Computed values

crystal	symmetry	functional	average nearest-neighbor distance around S (CN = 11) [Å]
LaBiO2S	P21/m	DFT-HSE06	3.320